Simulation summary

We ran DFT-r2SCAN on Ca2MgSi2 (space group P4/mbm) and found that its mean atomic volume is 23.5 Å³/atom.